{"compound": "intermetallic MoPd4", "space_group": "I4/m", "method": "vdW-DF2", "density of states N(E) averaged over approximately EF ± 0.2 eV [states/eV per atom]": 0.946}
{"compound": "intermetallic ScMnGa", "space_group": "P4/nmm", "method": "PBEsol", "calculated density [g/cm³]": 5.689, "avg. NN distance rNN [Å]": 2.593, "unit-cell edge length a [Å]": 3.813, "c [Å]": 6.810, "average distance from the Ga site to its 9 nearest neighbors [Å]": 2.670}
{"compound": "tin zinc selenide SnZnSe2", "system": "atomically thin sheet, +3.6% in-plane biaxial strain", "method": "PBEsol", "remark": "doubtful", "E_vac − E_CBM [eV]": 4.5}
{"compound": "intermetallic Ag2CoAl3", "space_group": "P3m1", "method": "WC", "total magnetic moment per atom [μ_B/atom]": 0.2}